Relaxed structures from a DFT study of interstitial O near the interface of monoclinic HfO2(001) on amorphous SiO2

They can include metastable forms and reference structures, such as a clean host or a free molecule. Learned potentials proposed many of the starting structures, and made any amorphous part.

A periodic cell (Hf50O179Si39, charge -2), relaxed in r2SCAN:
268
Lattice="11.4649 0 0 0.1224 11.5557 0 0 0 26.6217" pbc="T T T"
O 10.585 1.788 0.052
O 0.544 4.065 0.06
O 2.901 8.632 0.115
O 7.954 8.82 0.112
O 3.537 11.312 0.122
O 1.186 6.718 0.191
O 7.478 0.349 0.29
O 6.226 4.175 0.38
O 2.755 2.273 0.479
O 9.646 5.269 0.545
O 0.601 9.297 0.502
Hf 5.756 11.42 0.685
O 5.438 7.032 0.807
Hf 3.537 6.764 1.024
Hf 10.023 8.977 0.969
Hf 9.117 0.729 1.237
Hf 0.804 2.219 1.248
Hf 7.82 4.413 1.361
Hf 4.815 3.168 1.473
Hf 0.151 5.571 1.596
Hf 2.452 10.087 1.588
Hf 6.829 7.976 1.723
O 1.234 0.304 1.782
O 8.404 2.592 1.799
O 3.664 4.866 1.772
O 5.933 9.764 1.934
O 10.656 7.336 1.997
O 10.169 10.684 2.338
O 5.463 1.36 2.353
O 0.926 3.764 2.549
O 7.75 6.136 2.499
O 3.332 8.344 2.598
O 10.829 1.724 2.736
O 8.653 8.655 2.697
O 1.729 6.265 2.794
O 3.856 10.917 2.839
O 7.934 0.324 2.865
O 6.375 3.872 2.911
O 3.546 2.825 3.236
O 10.348 5.112 3.228
O 1.246 9.718 3.26
O 5.943 7.578 3.552
Hf 2.634 4.594 3.713
Hf 9.508 6.968 3.731
Hf 0.337 11.554 3.66
Hf 7.292 2.011 3.782
Hf 4.899 9.36 3.821
Hf 8.702 10.341 4.017
Hf 3.964 1.023 4.075
Hf 10.857 3.334 4.171
Hf 6.342 5.607 4.207
Hf 1.797 7.938 4.152
O 1.922 0.764 4.429
O 8.856 3.092 4.48
O 4.331 5.38 4.47
O 6.754 10.034 4.529
O 11.251 7.558 4.56
O 5.784 1.36 5.045
O 10.5 10.532 5.012
O 1.306 3.638 5.101
O 8.238 5.929 5.126
O 3.676 8.242 5.176
O 8.165 0.52 5.28
O 11.124 1.455 5.324
O 8.956 8.352 5.341
O 2.075 6.079 5.409
O 4.427 10.72 5.37
O 6.606 3.811 5.477
O 3.557 2.069 5.925
O 1.385 8.999 5.911
O 10.503 4.396 5.963
O 5.971 6.493 6.088
Hf 1.55 1.746 6.299
Hf 10.838 8.669 6.333
Hf 8.466 4.103 6.374
Hf 3.937 6.36 6.387
Hf 6.569 10.96 6.372
Hf 9.732 0.452 6.706
Hf 5.303 2.748 6.715
Hf 3.153 9.697 6.74
Hf 0.763 5.101 6.791
Hf 7.686 7.378 6.781
O 6.442 8.963 7.006
O 2.162 11.471 7.048
O 4.33 4.528 7.145
O 8.412 10.506 7.107
O 8.943 2.315 7.164
O 11.328 6.897 7.229
O 10.955 10.333 7.589
O 6.278 1.097 7.675
O 1.649 3.395 7.718
O 8.574 5.681 7.797
O 3.964 7.954 7.782
O 0.117 1.357 7.918
O 6.994 3.691 8.046
O 2.437 5.938 8.049
O 9.361 8.19 8.022
O 4.803 10.562 7.96
O 2.023 9.339 8.513
O 4.275 2.436 8.558
O 11.161 4.759 8.635
O 6.679 7.065 8.731
O 9.152 0.406 8.777
Hf 1.039 11.138 8.841
Hf 5.611 8.802 8.927
Hf 7.898 1.972 8.956
Hf 3.299 4.217 8.973
Hf 10.21 6.557 9.074
Hf 9.268 9.985 9.141
Hf 4.69 0.605 9.29
Hf 0.147 2.929 9.355
Hf 2.464 7.59 9.437
Hf 7.082 5.239 9.458
O 7.331 9.627 9.63
O 2.689 0.259 9.688
O 9.623 2.655 9.866
O 5.071 4.916 9.87
O 0.516 7.143 9.907
O 11.187 10.124 10.143
O 6.577 0.868 10.265
O 2.009 3.175 10.315
O 4.388 7.736 10.406
O 0.418 1.016 10.508
O 8.929 5.427 10.459
O 5.099 10.239 10.527
O 7.304 3.323 10.588
O 2.797 5.598 10.641
O 9.671 7.876 10.762
O 4.298 1.621 11.104
O 2.073 8.895 11.105
O 8.911 10.923 11.119
O 11.253 3.908 11.3
Hf 2.276 1.216 11.51
Hf 9.207 3.667 11.624
Hf 4.677 5.943 11.625
O 6.677 6.114 11.558
Hf 7.027 10.452 11.572
Hf 11.538 8.284 11.676
Hf 10.693 11.521 11.737
Hf 6.107 2.201 11.812
Hf 3.805 9.501 11.905
Hf 1.543 4.603 12.037
Hf 8.413 7.025 12.331
O 7.467 8.729 12.305
O 3.022 11.189 12.411
O 4.977 3.849 12.51
O 1.441 6.908 12.542
O 10.984 9.873 12.698
O 9.607 1.657 12.763
O 7.182 0.664 12.888
O 2.506 2.888 12.865
O 3.965 7.768 13.03
O 0.643 0.666 13.089
O 7.586 3.081 13.091
O 9.352 4.971 13.134
O 5.454 10.493 13.095
O 10.483 7.118 13.203
O 3.273 5.429 13.279
Si 3.967 3.081 13.546
Si 8.232 1.698 13.636
Si 2.678 6.914 13.576
O 4.75 1.583 13.65
O 0.492 4.832 13.695
Si 10.598 5.633 13.951
Si 5.009 0.023 14.242
O 1.559 9.818 14.24
O 8.075 6.975 14.353
Si 0.792 11.292 14.396
O 10.765 11.055 15.047
O 3.858 3.527 15.058
O 2.238 7.402 15.069
O 3.926 10.964 15.096
O 8.194 1.648 15.27
O 6.109 0.226 15.406
Si 1.539 8.796 15.51
O 1.514 0.426 15.636
O 10.408 5.427 15.559
O 8.887 9.188 15.583
Si 8.202 7.704 15.754
O 11.448 8.64 15.906
Si 10.312 9.81 15.986
Si 6.878 1.37 16.221
Si 2.854 11.112 16.271
O 5.985 2.728 16.427
O 6.736 7.851 16.41
Si 4.593 3.578 16.475
O 2.345 9.608 16.679
O 4.782 5.153 16.782
O 9.021 6.961 16.986
Si 10.242 5.912 17.079
O 3.369 0.312 17.543
O 3.521 2.97 17.515
O 10.259 10.355 17.497
O 0.138 6.628 17.596
O 7.201 0.78 17.699
O 4.545 7.714 17.656
Si 6.059 8.32 17.777
Si 4.189 6.146 17.918
O 6.298 9.907 17.872
O 2.607 5.975 18.096
O 10.006 4.735 18.223
Si 3.064 1.682 18.355
O 1.489 1.711 18.694
Si 7.03 11.081 18.709
Si 1.209 6.391 18.769
Si 10.072 10.586 19.067
O 6.631 7.701 19.181
O 4.949 5.672 19.265
O 8.47 10.672 19.361
O 10.728 0.382 19.478
O 1.393 7.74 19.62
O 3.973 1.712 19.674
Si 10.706 4.41 19.68
O 0.652 5.211 19.726
Si 0.378 1.484 19.853
O 10.77 9.378 19.905
O 5.96 11.388 19.881
O 11.014 2.857 19.97
Si 6.125 6.439 20.056
O 7.372 5.459 20.306
O 1.822 10.166 20.438
Si 0.759 8.931 20.484
Si 4.822 0.794 20.686
O 9.788 4.876 20.929
O 1.186 1.033 21.209
O 5.829 1.735 21.512
Si 8.316 5.027 21.549
O 5.464 6.833 21.49
O 3.681 0.005 21.561
Si 2.196 11.262 21.59
O 5.201 4.206 21.976
O 0.605 8.47 22.032
O 7.735 3.607 22.136
Si 6.232 3.02 22.384
Si 5.029 5.709 22.578
O 8.292 6.207 22.674
O 1.715 10.613 23.013
O 3.548 5.871 23.131
Si 0.768 9.316 23.406
O 6.019 5.801 23.849
O 6.066 2.498 23.911
O 10.77 9.763 23.898
Si 7.402 6.593 23.999
O 10.17 0.658 24.292
O 7.104 8.147 24.255
O 11.376 2.912 24.395
O 1.709 4.74 24.375
O 8.281 10.367 24.462
O 3.581 1.41 24.599
Si 3.226 5.206 24.593
O 1.37 8.409 24.595
O 10.675 5.402 24.755
Si 9.81 10.727 24.757
Si 4.819 2.45 24.93
O 4.139 3.902 24.906
Si 0.355 4.317 25.075
Si 11.19 1.526 25.167
O 8.154 5.998 25.295
Si 7.275 9.391 25.307
O 1.191 0.896 25.583
O 3.483 6.231 25.749
O 5.931 10.146 25.722
Si 9.687 6.162 25.787
Si 2.795 1.046 25.984
O 10.155 7.673 25.987
Si 1.41 8.208 26.203
O 5.231 1.879 26.399
O 9.993 10.716 26.367

A periodic cell (Hf50O179Si39), relaxed in r2SCAN:
268
Lattice="11.4649 0 0 0.1224 11.5557 0 0 0 26.6217" pbc="T T T"
O 0.529 4.078 0.044
O 10.491 1.839 0.085
O 2.877 8.634 0.099
O 7.931 8.837 0.12
O 3.443 11.31 0.075
O 1.165 6.726 0.19
O 6.131 4.158 0.284
O 2.769 2.284 0.5
O 9.65 5.294 0.539
O 0.583 9.307 0.502
O 7.44 0.258 0.594
Hf 5.667 11.4 0.684
O 5.453 6.984 0.811
Hf 3.534 6.772 0.965
Hf 9.994 9.016 0.971
Hf 0.773 2.232 1.212
Hf 7.741 4.502 1.218
Hf 9.114 0.792 1.371
Hf 4.715 3.188 1.371
Hf 2.405 10.096 1.548
Hf 0.132 5.582 1.578
O 3.586 4.882 1.733
Hf 6.828 7.987 1.695
O 1.187 0.31 1.764
O 8.305 2.701 1.782
O 5.846 9.718 1.881
O 10.633 7.356 1.995
O 5.468 1.447 2.352
O 10.13 10.697 2.384
O 0.911 3.773 2.535
O 7.755 6.16 2.463
O 3.303 8.357 2.58
O 10.812 1.748 2.729
O 8.622 8.674 2.723
O 6.29 4.02 2.805
O 1.685 6.284 2.808
O 3.862 10.971 2.754
O 8.139 0.571 3.232
O 3.543 2.859 3.227
O 10.342 5.126 3.24
O 1.251 9.736 3.271
O 5.932 7.601 3.547
Hf 0.21 0.004 3.646
Hf 7.148 2.298 3.664
Hf 2.613 4.619 3.691
Hf 9.501 6.977 3.709
Hf 4.845 9.357 3.751
Hf 3.957 1.054 4.011
Hf 10.863 3.352 4.149
Hf 1.782 7.934 4.136
Hf 8.682 10.332 4.074
Hf 6.315 5.672 4.172
O 1.93 0.794 4.393
O 4.315 5.407 4.446
O 6.668 10.103 4.408
O 8.858 3.035 4.491
O 11.229 7.569 4.561
O 5.856 1.312 5.021
O 10.552 10.547 5.039
O 1.314 3.631 5.096
O 8.238 5.935 5.119
O 3.669 8.242 5.175
O 11.149 1.466 5.334
O 4.348 10.746 5.322
O 6.607 3.753 5.365
O 2.065 6.073 5.411
O 8.941 8.4 5.389
O 8.284 11.426 5.837
O 3.595 2.03 5.905
O 1.375 8.964 5.926
O 10.498 4.37 5.958
O 5.976 6.418 6.089
Hf 6.268 11.058 6.219
Hf 1.59 1.726 6.287
Hf 8.482 4.038 6.341
Hf 3.927 6.345 6.382
Hf 10.862 8.611 6.356
Hf 9.9 0.412 6.704
Hf 5.306 2.763 6.715
O 6.163 8.793 6.674
Hf 0.779 5.047 6.785
Hf 7.723 7.311 6.766
Hf 3.122 9.646 6.755
O 2.138 11.435 7.037
O 4.323 4.51 7.127
O 8.987 2.242 7.15
O 11.331 6.839 7.228
O 7.204 9.546 7.413
O 6.203 1.069 7.645
O 10.873 10.274 7.634
O 1.653 3.331 7.713
O 8.57 5.643 7.75
O 3.955 7.919 7.804
O 4.799 10.514 7.926
O 0.095 1.28 7.951
O 7.012 3.629 7.987
O 2.428 5.894 8.048
O 9.393 8.154 8.062
O 8.784 0.047 8.503
O 1.999 9.297 8.511
O 4.285 2.435 8.552
O 11.15 4.688 8.615
O 6.695 7.07 8.653
Hf 7.909 1.868 8.905
Hf 5.673 8.815 8.95
Hf 1.08 11.103 8.877
Hf 3.317 4.203 8.984
Hf 10.249 6.499 9.082
Hf 4.705 0.594 9.286
Hf 0.159 2.881 9.372
Hf 7.107 5.215 9.418
Hf 9.354 9.812 9.379
Hf 2.499 7.547 9.454
O 2.706 0.249 9.664
O 5.101 4.92 9.843
O 9.635 2.41 9.882
O 0.534 7.09 9.93
O 7.404 9.414 9.888
O 6.593 0.834 10.249
O 11.238 10.119 10.195
O 2.021 3.175 10.306
O 8.966 5.353 10.372
O 4.454 7.753 10.388
O 0.464 0.981 10.548
O 7.323 3.298 10.526
O 5.142 10.241 10.515
O 2.842 5.605 10.645
O 9.698 7.889 10.769
O 4.318 1.613 11.074
O 2.113 8.836 11.108
O 8.964 10.968 11.143
O 11.254 3.868 11.258
Hf 2.315 1.207 11.531
O 6.729 6.149 11.521
Hf 9.212 3.628 11.585
Hf 4.724 5.922 11.633
Hf 0.116 8.241 11.725
Hf 7.074 10.434 11.66
Hf 6.135 2.186 11.79
Hf 10.751 11.538 11.834
Hf 3.853 9.469 11.896
Hf 1.554 4.591 12.037
Hf 8.421 7.042 12.425
O 3.022 11.142 12.356
O 5.014 3.856 12.476
O 7.596 8.794 12.523
O 1.47 6.868 12.576
O 11.014 9.837 12.708
O 9.644 1.656 12.805
O 2.543 2.891 12.845
O 7.21 0.672 12.892
O 7.613 3.077 13.041
O 4.013 7.712 12.998
O 9.368 4.942 13.084
O 5.449 10.503 13.102
O 0.697 0.66 13.153
O 10.498 7.078 13.218
O 3.3 5.39 13.279
Si 4.002 3.108 13.54
O 4.782 1.6 13.608
Si 2.725 6.881 13.595
Si 8.254 1.712 13.651
O 0.484 4.775 13.669
Si 10.595 5.577 13.957
Si 5.027 0.052 14.25
O 1.6 9.822 14.27
O 8.087 6.88 14.403
Si 0.827 11.288 14.469
O 10.779 11.024 15.047
O 3.891 3.522 15.054
O 2.305 7.403 15.073
O 3.916 11.051 15.09
O 8.203 1.686 15.275
O 6.138 0.246 15.396
Si 1.605 8.795 15.54
O 10.405 5.364 15.557
O 8.95 9.11 15.551
O 1.507 0.408 15.729
Si 8.236 7.654 15.791
O 11.519 8.64 15.949
Si 10.342 9.774 15.999
Si 6.892 1.389 16.237
Si 2.892 11.124 16.321
O 5.999 2.743 16.432
O 6.774 7.837 16.434
Si 4.607 3.589 16.487
O 2.438 9.595 16.692
O 4.786 5.165 16.776
O 9.06 6.914 17.007
Si 10.271 5.852 17.091
O 3.531 2.975 17.513
O 10.23 10.334 17.495
O 3.412 0.321 17.585
O 0.185 6.555 17.567
O 7.213 0.79 17.703
O 4.577 7.717 17.67
Si 6.088 8.325 17.795
Si 4.221 6.151 17.936
O 6.326 9.913 17.857
O 2.645 5.977 18.14
O 10.023 4.698 18.247
Si 3.08 1.7 18.381
O 1.505 1.722 18.705
Si 7.037 11.088 18.713
Si 1.226 6.367 18.781
Si 10.069 10.589 19.067
O 6.661 7.721 19.203
O 5.01 5.665 19.261
O 10.747 0.379 19.45
O 8.472 10.691 19.375
O 1.36 7.729 19.623
O 3.984 1.747 19.703
Si 10.724 4.393 19.711
O 0.67 5.19 19.742
Si 0.388 1.477 19.858
O 10.761 9.383 19.906
O 5.946 11.387 19.866
O 11.02 2.842 20.007
Si 6.162 6.45 20.069
O 7.411 5.481 20.343
Si 0.744 8.927 20.487
O 1.827 10.144 20.451
Si 4.828 0.794 20.689
O 9.817 4.876 20.965
O 1.189 1.015 21.213
O 5.855 1.716 21.514
O 5.478 6.833 21.499
O 3.687 0.002 21.563
Si 8.344 5.024 21.581
Si 2.204 11.25 21.591
O 5.223 4.198 21.974
O 0.564 8.484 22.041
O 7.755 3.602 22.158
Si 6.252 3.009 22.374
Si 5.035 5.699 22.567
O 8.306 6.187 22.735
O 1.72 10.614 23.026
O 3.543 5.835 23.106
Si 0.753 9.332 23.404
O 6.054 2.487 23.904
O 5.997 5.804 23.866
O 10.777 9.804 23.947
Si 7.381 6.586 24.023
O 10.116 0.693 24.317
O 7.095 8.148 24.279
O 11.254 2.974 24.398
O 1.693 4.714 24.359
O 8.274 10.391 24.494
O 3.524 1.423 24.573
Si 3.212 5.185 24.564
O 1.343 8.402 24.588
O 10.679 5.48 24.753
Si 9.801 10.755 24.793
Si 4.796 2.429 24.895
O 4.114 3.883 24.931
Si 0.323 4.355 25.057
Si 11.091 1.601 25.187
Si 7.263 9.405 25.304
O 8.12 6.007 25.355
O 1.12 1.044 25.651
O 3.463 6.228 25.714
O 5.929 10.191 25.718
Si 9.676 6.205 25.787
Si 2.752 1.079 25.962
O 10.126 7.719 25.996
Si 1.38 8.212 26.187
O 5.203 1.822 26.363
O 9.968 10.763 26.412

A periodic cell (Hf50O179Si39), relaxed in r2SCAN:
268
Lattice="11.4649 0 0 0.1224 11.5557 0 0 0 26.6217" pbc="T T T"
O 0.531 4.081 0.039
O 10.492 1.843 0.08
O 2.881 8.642 0.087
O 7.938 8.851 0.115
O 3.447 11.318 0.074
O 1.171 6.73 0.194
O 6.13 4.166 0.284
O 2.769 2.293 0.496
O 9.652 5.296 0.539
O 0.586 9.31 0.498
O 7.443 0.276 0.568
Hf 5.673 11.411 0.672
O 5.467 7.007 0.767
Hf 3.554 6.785 0.949
Hf 9.998 9.021 0.967
Hf 0.773 2.235 1.209
Hf 7.742 4.507 1.215
Hf 9.113 0.796 1.362
Hf 4.712 3.195 1.369
Hf 2.407 10.101 1.542
Hf 0.138 5.583 1.576
O 3.601 4.903 1.74
Hf 6.829 7.998 1.685
O 1.188 0.314 1.761
O 8.306 2.706 1.78
O 5.855 9.736 1.879
O 10.635 7.359 1.993
O 5.466 1.454 2.345
O 10.127 10.703 2.376
O 0.916 3.774 2.532
O 7.752 6.167 2.46
O 3.3 8.36 2.568
O 10.811 1.751 2.725
O 8.624 8.674 2.721
O 6.293 4.027 2.806
O 1.677 6.281 2.819
O 3.857 10.975 2.758
O 8.118 0.564 3.211
O 3.541 2.865 3.22
O 10.339 5.123 3.235
O 1.249 9.739 3.263
O 5.906 7.595 3.511
Hf 0.209 0.006 3.642
Hf 7.147 2.301 3.658
Hf 2.618 4.628 3.694
Hf 9.508 6.978 3.701
Hf 4.843 9.366 3.745
Hf 3.955 1.062 4.011
Hf 10.868 3.353 4.145
Hf 1.782 7.941 4.131
Hf 8.675 10.337 4.067
Hf 6.318 5.686 4.163
O 1.93 0.798 4.393
O 6.665 10.075 4.425
O 8.86 3.019 4.491
O 4.326 5.399 4.465
O 11.232 7.567 4.556
O 5.854 1.327 5.015
O 10.545 10.546 5.025
O 1.315 3.639 5.091
O 8.244 5.911 5.111
O 3.668 8.254 5.167
O 11.15 1.466 5.332
O 4.357 10.747 5.326
O 6.606 3.774 5.372
O 2.073 6.082 5.415
O 8.944 8.384 5.398
O 8.285 11.446 5.814
O 3.592 2.045 5.9
O 1.373 8.967 5.917
O 10.503 4.365 5.956
O 5.981 6.546 6.057
Hf 6.276 11.078 6.227
Hf 1.589 1.73 6.288
Hf 8.49 4.01 6.34
Hf 3.932 6.367 6.383
Hf 10.867 8.611 6.352
Hf 9.901 0.411 6.7
Hf 5.303 2.777 6.718
Hf 0.78 5.054 6.785
Hf 7.777 7.233 6.76
O 6.43 8.909 6.848
Hf 3.125 9.657 6.754
O 2.127 11.438 7.034
O 4.361 4.545 7.145
O 8.987 2.234 7.156
O 11.323 6.842 7.231
O 6.192 1.091 7.644
O 7.253 9.863 7.645
O 10.862 10.271 7.615
O 1.658 3.341 7.707
O 8.598 5.603 7.755
O 3.997 7.941 7.791
O 0.094 1.282 7.949
O 4.76 10.514 7.928
O 7.012 3.627 7.992
O 2.438 5.911 8.044
O 9.362 8.136 8.064
O 8.797 0.064 8.518
O 4.269 2.439 8.547
O 1.989 9.288 8.499
O 11.164 4.692 8.621
O 6.702 7.039 8.648
Hf 7.902 1.87 8.917
Hf 1.063 11.094 8.874
Hf 3.318 4.211 8.988
Hf 5.696 8.815 8.968
Hf 10.251 6.494 9.099
Hf 4.695 0.591 9.282
Hf 0.158 2.881 9.374
Hf 7.106 5.205 9.43
Hf 9.29 9.805 9.366
Hf 2.503 7.555 9.452
O 2.694 0.236 9.667
O 9.635 2.415 9.884
O 5.104 4.909 9.863
O 0.541 7.088 9.929
O 7.41 9.275 10.018
O 6.586 0.831 10.243
O 11.192 10.112 10.165
O 2.02 3.172 10.303
O 8.966 5.335 10.37
O 4.449 7.754 10.387
O 0.456 0.971 10.541
O 7.321 3.289 10.536
O 5.154 10.245 10.521
O 2.842 5.603 10.645
O 9.706 7.854 10.789
O 4.309 1.61 11.071
O 2.104 8.847 11.1
O 8.938 10.967 11.136
O 11.256 3.861 11.264
Hf 2.306 1.202 11.529
O 6.729 6.165 11.541
Hf 9.211 3.623 11.593
Hf 4.726 5.919 11.641
Hf 0.109 8.232 11.727
Hf 7.078 10.397 11.71
Hf 6.128 2.171 11.791
Hf 10.733 11.532 11.814
Hf 3.845 9.474 11.89
Hf 1.554 4.589 12.039
O 3.025 11.147 12.365
O 5.013 3.849 12.481
Hf 8.423 7.046 12.46
O 1.471 6.866 12.571
O 7.656 8.817 12.642
O 11.01 9.837 12.691
O 9.637 1.647 12.802
O 2.54 2.887 12.845
O 7.203 0.664 12.901
O 7.61 3.071 13.045
O 4.006 7.72 12.996
O 0.683 0.65 13.14
O 9.377 4.942 13.086
O 5.44 10.488 13.119
O 10.502 7.082 13.245
O 3.303 5.393 13.281
Si 3.999 3.1 13.54
O 4.778 1.591 13.607
Si 2.723 6.883 13.594
Si 8.249 1.706 13.654
O 0.49 4.776 13.675
Si 10.599 5.574 13.97
Si 5.018 0.047 14.258
O 1.589 9.812 14.264
O 8.094 6.841 14.434
Si 0.811 11.277 14.456
O 10.764 11.007 15.035
O 3.885 3.512 15.055
O 2.301 7.399 15.073
O 3.902 11.055 15.093
O 8.199 1.679 15.278
O 6.127 0.244 15.404
Si 1.599 8.79 15.539
O 10.408 5.349 15.568
O 8.945 9.091 15.571
O 1.485 0.401 15.72
Si 8.237 7.633 15.812
O 11.515 8.632 15.955
Si 10.337 9.765 16.001
Si 6.888 1.388 16.24
Si 2.873 11.126 16.319
O 5.997 2.744 16.433
O 6.774 7.82 16.448
Si 4.604 3.588 16.486
O 2.429 9.595 16.69
O 4.782 5.166 16.77
O 9.062 6.897 17.029
Si 10.276 5.837 17.102
O 3.531 2.977 17.519
O 10.234 10.341 17.493
O 3.391 0.324 17.583
O 0.192 6.541 17.572
O 7.211 0.79 17.706
O 4.574 7.717 17.678
Si 6.087 8.324 17.801
Si 4.225 6.148 17.938
O 6.328 9.912 17.854
O 2.652 5.969 18.152
O 10.031 4.684 18.259
Si 3.075 1.703 18.383
O 1.5 1.735 18.713
Si 7.039 11.086 18.713
Si 1.231 6.359 18.788
Si 10.072 10.59 19.066
O 6.662 7.729 19.212
O 5.026 5.659 19.255
O 8.474 10.69 19.374
O 10.749 0.379 19.454
O 1.363 7.724 19.624
O 3.983 1.739 19.702
Si 10.73 4.388 19.726
O 0.677 5.184 19.753
Si 0.389 1.476 19.867
O 10.765 9.382 19.901
O 5.949 11.381 19.868
O 11.02 2.838 20.032
Si 6.169 6.45 20.069
O 7.421 5.487 20.346
Si 0.746 8.924 20.484
O 1.831 10.14 20.452
Si 4.83 0.79 20.688
O 9.824 4.881 20.977
O 1.194 1.009 21.218
O 5.857 1.716 21.511
O 5.478 6.833 21.496
Si 8.349 5.026 21.585
Si 2.209 11.244 21.593
O 3.814 11.553 21.566
O 5.227 4.199 21.971
O 0.562 8.481 22.038
O 7.758 3.602 22.157
Si 6.255 3.008 22.37
Si 5.036 5.699 22.564
O 8.306 6.186 22.742
O 1.725 10.607 23.027
O 3.541 5.834 23.096
Si 0.753 9.328 23.402
O 6.055 2.489 23.901
O 5.993 5.808 23.866
O 10.779 9.804 23.943
Si 7.379 6.587 24.027
O 10.121 0.695 24.311
O 7.098 8.15 24.279
O 11.253 2.977 24.393
O 1.689 4.718 24.351
O 8.276 10.396 24.485
O 3.524 1.427 24.569
Si 3.208 5.187 24.553
O 1.34 8.394 24.585
O 10.675 5.482 24.751
Si 9.804 10.758 24.786
Si 4.795 2.434 24.889
O 4.112 3.887 24.923
Si 0.321 4.358 25.052
Si 11.093 1.604 25.182
Si 7.266 9.412 25.298
O 8.117 6.01 25.361
O 1.121 1.049 25.649
O 3.459 6.231 25.704
O 5.931 10.195 25.71
Si 9.676 6.207 25.787
Si 2.754 1.085 25.96
O 10.127 7.72 25.995
Si 1.383 8.213 26.184
O 5.201 1.831 26.358
O 9.971 10.766 26.405
